Calculated properties

[r²SCAN+rVV10] cubic KI (110) covered by cubic LiH (100): ideal work of separation = 0.225 J/m2, minimum interfacial distance = 2.89 angstrom, potential step due to the interface dipole = 0.142 eV
[r²SCAN+rVV10] Fm-3m Cu(100) on I41/a BaWO4(001) (remark: this method failed a lab check: work of separation): ideal work of separation = 0.709 J/m2
[r²SCAN+rVV10] P42/mnm SnO2(110) on P-421m BaS3(100), fit 2: ideal work of separation = 1.45 J/m2, minimum interfacial distance = 2.51 angstrom, potential step due to the interface dipole = 1.20 eV
[r²SCAN+rVV10] monoclinic HgCdO2 (11-1) covered by hexagonal Sc5Si3 (10-10) (remark: this method failed a lab check: work of separation): ideal work of separation = 4.88 J/m2
[r²SCAN+rVV10] Fm-3m SrS(100) on I-4 ZnGa2Te4(100): ideal work of separation = 0.276 J/m2, minimum interfacial distance = 3.45 angstrom, potential step due to the interface dipole = -0.408 eV
[r²SCAN+rVV10] tetragonal AuBr (001) covered by tetragonal GeO2 (100): ideal work of separation = 0.186 J/m2, minimum interfacial distance = 3.25 angstrom, potential step due to the interface dipole = 0.576 eV
[r²SCAN+rVV10] cubic MgO (100) covered by W (100) (Im-3m) (remark: this method failed a lab check: work of separation): ideal work of separation = 0.957 J/m2
[r²SCAN+rVV10] orthorhombic RbO (011) covered by rhombohedral Al2O3 (01-12), coincidence cell 2: ideal work of separation = 0.338 J/m2, minimum interfacial distance = 2.84 angstrom, potential step due to the interface dipole = 0.654 eV
[r²SCAN+rVV10] orthorhombic MgSiN2 (100) covered by cubic Cu (111) (remark: this method failed a lab check: work of separation): ideal work of separation = 1.82 J/m2
[r²SCAN+rVV10] cubic CaO (100) covered by cubic Mo (110), coincidence cell 2 (remark: this method failed a lab check: work of separation): ideal work of separation = 1.02 J/m2
[r²SCAN+rVV10] cubic BaO (100) covered by cubic Rh2P (100), coincidence cell 2 (remark: this method failed a lab check: work of separation): ideal work of separation = 1.23 J/m2
[r²SCAN+rVV10] trigonal HfS2 (0001) covered by hexagonal BeO (11-20): ideal work of separation = 0.314 J/m2, minimum interfacial distance = 2.92 angstrom, potential step due to the interface dipole = 0.134 eV
[r²SCAN+rVV10] cubic Y2O3 (110) covered by cubic AgCl (110): ideal work of separation = 1.31 J/m2, minimum interfacial distance = 2.18 angstrom, potential step due to the interface dipole = 2.47 eV
[r²SCAN+rVV10] orthorhombic Ta3N5 (110) covered by trigonal SrSb2O6 (10-12): ideal work of separation = 1.58 J/m2, minimum interfacial distance = 2.09 angstrom, potential step due to the interface dipole = 0.530 eV
[r²SCAN+rVV10] Pm-3m BaSnO3(100) on P4/nmm PrOBr(001): ideal work of separation = 0.451 J/m2, minimum interfacial distance = 2.91 angstrom, potential step due to the interface dipole = 1.11 eV
[r²SCAN+rVV10] cubic Bi12SiO20 (110) covered by tetragonal ZrO2 (100): ideal work of separation = 1.43 J/m2, minimum interfacial distance = 2.13 angstrom, potential step due to the interface dipole = -0.0961 eV
[r²SCAN+rVV10] cubic AlSb (110) covered by rhombohedral RbTmS2 (10-14): ideal work of separation = 0.498 J/m2, minimum interfacial distance = 2.35 angstrom, potential step due to the interface dipole = -1.53 eV
[r²SCAN+rVV10] Fm-3m LiBr(100) on Fd-3m MgAl2O4(110): ideal work of separation = 0.878 J/m2, minimum interfacial distance = 1.84 angstrom, potential step due to the interface dipole = 0.124 eV
[r²SCAN+rVV10] monoclinic As2Se3 (010) covered by cubic Mg2Si (110): ideal work of separation = 0.736 J/m2, minimum interfacial distance = 2.55 angstrom, potential step due to the interface dipole = -0.686 eV
[r²SCAN+rVV10] cubic TiW (110) [bcc (110)] covered by W (110) (Im-3m): ideal work of separation = 6.94 J/m2, minimum interfacial distance = 2.72 angstrom, ΔΦ (W relative to TiW) = 0.313 eV
[r²SCAN+rVV10] P63/mcm Y5Si3(0001) on P4/mbm V3B2(110): ideal work of separation = 3.45 J/m2, minimum interfacial distance = 2.42 angstrom, ΔΦ (Y5Si3 relative to V3B2) = -1.33 eV
[r²SCAN+rVV10] SiC (110) (F-43m) covered by orthorhombic Cu3Sn (021) (remark: this method failed a lab check: work of separation): ideal work of separation = 2.32 J/m2
[r²SCAN+rVV10] orthorhombic NiSi (001) covered by tetragonal Pd4Se (001): ideal work of separation = 4.33 J/m2, minimum interfacial distance = 2.31 angstrom, ΔΦ (Pd4Se relative to NiSi) = 0.208 eV
[r²SCAN+rVV10] orthorhombic La3TaO7 (110) covered by cubic CdF2 (111): ideal work of separation = 1.30 J/m2, minimum interfacial distance = 2.11 angstrom, potential step due to the interface dipole = 2.54 eV
[r²SCAN+rVV10] monoclinic AlNbO4 (001) covered by hexagonal ZnO (10-10): ideal work of separation = 1.12 J/m2, minimum interfacial distance = 1.96 angstrom, potential step due to the interface dipole = -0.0418 eV
[r²SCAN+rVV10] Fe(110) on Y2SiO5(−111) (X2 oxyorthosilicate structure) (remark: this method failed a lab check: a work of adhesion's change between two substrates): ideal work of separation = 1.39 J/m2, min(W_sep, 2γ_metal) = 1.39 J/m2, equilibrium wetting angle θeq = 121 °
[r²SCAN+rVV10] cubic Si (110) covered by cubic InAs (110), coincidence cell 2: ideal work of separation = 1.66 J/m2, minimum interfacial distance = 2.36 angstrom, potential step due to the interface dipole = -0.654 eV
[r²SCAN+rVV10] Fm-3m KBr(100) on Pc Ag2ZnSiS4(010), fit 2: ideal work of separation = 0.277 J/m2, minimum interfacial distance = 2.49 angstrom, potential step due to the interface dipole = -1.01 eV
[r²SCAN+rVV10] P-6m2 WC(10-10) on Pm-3m RuAl(110): ideal work of separation = 5.18 J/m2, minimum interfacial distance = 1.94 angstrom, ΔΦ (WC relative to RuAl) = 0.620 eV
[r²SCAN+rVV10] tetragonal Pb2ZrTiO6 (110) [perovskite (100)] covered by orthorhombic PtSi (100) (remark: this method failed a lab check: work of separation): ideal work of separation = 2.01 J/m2
[r²SCAN+rVV10] trigonal SrMg2Sb2 (0001) covered by rhombohedral Al2O3 (0001): ideal work of separation = 2.23 J/m2, minimum interfacial distance = 2.23 angstrom, potential step due to the interface dipole = -1.04 eV
[r²SCAN+rVV10] tetragonal CuAlS2 (110) covered by cubic Ag (111) (remark: this method failed a lab check: work of separation): ideal work of separation = 0.895 J/m2